r²SCAN predicts that S impurity at a Σ19 [1-10](331) symmetric tilt GB in fcc Cu (Cu-site substitution at the site of greatest compression, GB area per solute 1.11 nm²) (remark: this method missed its lab check) has a segregation energy from a substitutional site in bulk Cu (negative if bound) of -0.04 eV.